DFT results

At the ωB97M-V/C-PCM//B3LYP-D4 level, Ge–Si bond oxidation by aqueous H2O2/HF in the GeH(OH)2-SiH3 cluster model of SiGe (3 extra explicit H2O, preassociated etchant at 1 mol/L, multistep oxidation) (remark: this method missed its lab check) shows a Gibbs energy of the fourth intermediate relative to the separated reactants (with the bond broken and nothing in its place, 25 °C) of -3.2 kJ/mol, a Gibbs energy of the fifth transition state relative to the separated reactants (Ge-O forms, O-O breaks and 3 H transfers, 25 °C) of 60.7 kJ/mol and a Gibbs energy of the product complex relative to the separated reactants (25 °C) of -444.8 kJ/mol.
At the ωB97M-V/C-PCM//B3LYP-D4 level, Ge–O bond cleavage by aqueous F⁻ in Ge(OH)F2-OSiH3 (a cluster model of SiGe oxide) (explicit solvation by 3 further H2O, 1 mol dm⁻³ etchant, by an associative mechanism) (remark: this method missed its lab check) shows a Gibbs energy of the fourth intermediate relative to the separated reactants (adduct, 25 °C) of -34.9 kJ/mol, a Gibbs energy of the fifth transition state relative to the separated reactants (Ge-O breaks, 25 °C) of -26.7 kJ/mol and a Gibbs energy of the product complex relative to the separated reactants (25 °C) of -42.4 kJ/mol.